1. 6-atom Ti cluster on the Mo(110) surface, most favorable adsorption geometry found, cluster unreacted with the surface: r2SCAN+rVV10 (remark: this method missed its lab check) island binding energy per atom with respect to well-separated adatoms (> 0 if bound) 0.29 eV, single-atom removal energy, referenced to an isolated adatom on the surface 0.39 eV, E<sub>form</sub> per atom (vs. bulk metal) -0.26 eV, average energy per atom needed to remove all atoms of the cluster from the surface to vacuum as free atoms 5.14 eV, energy required to break up into separate 4- and 2-atom clusters on the surface 0.55 eV, energy required to break up into separate 3- and 3-atom clusters on the surface 0.66 eV
2. bare, unpassivated (001) surface of the C54 polymorph of TiSi<sub>2</sub>, surface Ti atom (bonded to 8 Si, and to C of the adsorbate; level with the adsorbate-free surface's top heavy atom) beside intact adsorbed C2H6, at a coverage of 0.64/nm²: PBEsol ΔSCF on r2SCAN+rVV10 geometries (remark: its lab check passed, but had no case like this; the thin slab distorts; the surface is metastable, as it has a lower form; its calibration, in a metal, may not carry over) Ti 2p3/2 binding energy (referenced to the Fermi level, calibrated to one measured line) 453.86 eV
3. gas-phase dissociation hmds → (CH3)2SiNSi(CH3)3 + CH3, parent molecule: bis(trimethylsilyl)aminyl radical: r2SCAN-D4//ωB97X-D3(BJ) (remark: not checked against measurements) bond dissociation energy D_0 1.58 eV
4. Ir(C<sub>2</sub>H<sub>5</sub>)F<sub>5</sub>(ads) → Ir(C<sub>2</sub>H<sub>4</sub>)F<sub>5</sub>(ads) + H(ads) on IrAl(110) with mixed Al/Ir termination: optB88-vdW//rev-vdW-DF2 (remark: this method puts whole depositions too far uphill) Δ<sub>r</sub>E for separately adsorbed species -0.59 eV
5. aqueous [SnF2(H2O)], distorted trigonal pyramidal, singlet: ωB97M-V/SMD//B3LYP-D4 with no outer waters HOMO energy level (E<sub>HOMO</sub>) -9.903 eV, energy of the lowest unoccupied molecular orbital (which may be diffuse) 0.668 eV, implicit-solvent free energy of solvation -112.9 kJ/mol, molecular electric dipole moment 9.49 D
6. aqueous equilibrium [B(OH)4]⁻ + C2H2O4 ⇌ [B(C2O4)(OH)2]⁻ + 2 H2O, ligand, in any protonation state: oxalate: ωB97M-V/C-PCM//B3LYP-D4 with no outer waters (remark: not checked against measurements, and ωB97M-V/SMD's mean absolute error on binding constants is 8.1 log units) logarithm of the equilibrium constant (log_10 K) at 25 °C 18.3
7. the third transition state in the aqueous cleavage of the Si-N bond of Si(NH2)3-NH2 (a cluster model of silicon nitride) by OH⁻ with N(CH3)4⁺, 3 further explicit waters, etchant at 1 mol/L, its parts already together, associative path; at this point: Si-N breaks: B3LYP-D4/C-PCM silicon–nitrogen separation along the bond to the leaving group 2.383 angstrom, imag. freq. (abs. value) 118 cm⁻¹
8. reactant complex of the gas-phase abstraction Ru(EtCp)(dmpd) + CH3 → Ru(CH3C(CH2)CHC(CH2)CH2)(EtCp) + CH4, doublet; dmpd: 2,4-dimethylpentadienyl: ωB97M-V//ωB97X-D3(BJ) (remark: not checked against measurements) relative enthalpy at 298 K (vs. separated reactants) -23.8 kJ/mol
9. Gd-doped polar orthorhombic ZrO<sub>2</sub> (Pca2₁) with Gd on 6.25% of cation sites and charge-compensating vacancies on 1.56% of O sites, -2% biaxial strain relative to the polar phase's (111) plane, lowest-energy orientation for this phase, one Zr<sub>30</sub>Gd<sub>2</sub>O<sub>63</sub> SQS cell: HSE06 on r2SCAN+rVV10 geometries (remark: not checked against measurements; the polar phase is strongly distorted; the best-oriented polar phase is strongly distorted; 4f levels left out) highest occupied level relative to that of the polar Pca2_1 film, aligned at the anions 0.00 eV, CBM position referenced to the CBM of the polar Pca21 film, using anion alignment 0.00 eV
10. quartz (silica) (No. 154), As atom occupying a Si lattice site, M<sub>tot</sub> = 1 μ_B at q = 0, M<sub>tot</sub> = 0 μ_B at q = -1: HISS (remark: one charge is never the lowest (negative U); such values missed their lab check) E(q = 0, R<sub>eq</sub> of q = -1) − E(q = 0, R<sub>eq</sub> of q = 0) 1.70 eV, S<sub>HR</sub> in charge state 0, from the geometry of charge state -1 44, effective phonon energy ħΩ in charge state 0, along the 0/-1 configuration coordinate 33 meV, E(q = -1, R<sub>eq</sub> of q = 0) − E(q = -1, R<sub>eq</sub> of q = -1) 2.00 eV, S<sub>HR</sub> in charge state -1, from the geometry of charge state 0 47, effective phonon energy ħΩ in charge state -1, along the 0/-1 configuration coordinate 37 meV
11. α-aluminum: PBEsol + Boltzmann transport with electron-phonon scattering resistivity due to electron-phonon scattering at 295 K 2.35 μΩ-cm, carrier mean free path of the electrons at 295 K, as the ρλ product over the electron-phonon resistivity 21.4 nm
12. the aqueous cleavage of the Ge-H bond of Ge(OH)3-H by OH⁻, 3 further explicit waters, etchant at 1 mol/L, associative path: PBE0-D3(BJ)/SMD//B3LYP-D4 (remark: this method missed its lab check) complexation free energy at 25 °C (reactant complex minus separated reactants) 3.5 kJ/mol, activation free energy ΔG‡ from the isolated reactants to TS1 at 25 °C (H transfer with formation of the Ge-O bond) 30.0 kJ/mol, ΔG of the first intermediate (adduct) vs. separated reactants at 25 °C 11.5 kJ/mol, Gibbs energy of the Ge–H cleavage transition state (TS2) at 25 °C measured from the reactants at infinite separation 86.8 kJ/mol, ΔG(IM2) relative to isolated reactants (bond cleaved, new group on central atom, T = 25 °C) 74.1 kJ/mol, Gibbs free energy of TS3 (H transfer) relative to the separated reactants at 25 °C 77.2 kJ/mol
13. zinc-blende GeSi, Be atom occupying a Ge lattice site, at the chemical-potential limit giving the lowest formation energy, Δμ(Be) = 0 eV, Δμ(Ge) = 0 eV (elemental references): r2SCAN with HSE06 band edges (remark: not checked against measurements) formation energy at the VBM for charge state -2 2.50 eV, midgap formation energy 1.40 eV
14. bare tungsten(110), reaction AlMe3 → C3H8Al* + H* (by C-H scission; AlMe3 = trimethylaluminium), 10 Pa gas pressure, 1.13 nm² cell: transition-state theory on rev-vdW-DF2//r2SCAN+rVV10 (remark: this method missed its lab check on sticking probabilities; a lower path may exist; with estimated vibrations) Arrhenius activation energy at 250 °C, relative to the adsorbed state 0.40 eV, log10[k(250 °C)/s⁻¹] for the adsorbed precursor state reacting 9.8, log10(k<sub>rev</sub>/s⁻¹) at 250 °C 3.9, log10 of the reaction probability at 250 °C 0.0
15. the reaction CHNH* → CH* + NH* on Si-terminated TaSi2(10-12): rev-vdW-DF2 C-N separation at the saddle point for the dissociating bond 2.08 angstrom, ν<sub>imag</sub> of the transition state (magnitude, slab frozen) 457 cm⁻¹, net Bader charge of the adsorbate at the transition state -2.08 e, ΔZPE‡ (forward) -0.08 eV
16. gas-phase ion-pair formation e⁻ + BEtCl2 → BEtCl⁺ + Cl⁻ + e⁻: PBE0-D3(BJ)//ωB97X-D3(BJ) (remark: not checked against measurements) thermochemical threshold at 0 K 8.28 eV